H⁻ + TaCl4⁺ ion-pair channel of gas-phase TaHCl4 under electron impact by r2SCAN-D4//ωB97X-D3(BJ) (remark: not checked against measurements) → thermodynamic energy threshold E_thr at 0 K 8.83 eV
gas-phase dissociative electron attachment e⁻ + SnMe2(NH2)2 → SnMe(NH2)2⁻ + CH3 by B2GP-PLYP-D3(BJ)//ωB97X-D3(BJ) (remark: not checked against measurements) → thermodynamic energy threshold E_thr at 0 K 0.96 eV
the gas-phase dissociative ionization e⁻ + Ta(NtBu)H → Ta(NtBu)⁺ + H + 2 e⁻ by ωB97M-V//ωB97X-D3(BJ) (remark: not checked against measurements; a ground state's spin is unsure; spin-contaminated; lacks the spin-orbit correction) → thermodynamic energy threshold E_thr at 0 K 9.42 eV
gas-phase dissociative electron attachment e⁻ + MoCpH(CO)2 → MoCp(CO)2 + H⁻ by ωB97M-V//ωB97X-D3(BJ) (remark: not checked against measurements; a ground state's spin is unsure) → thermodynamic energy threshold E_thr at 0 K 1.96 eV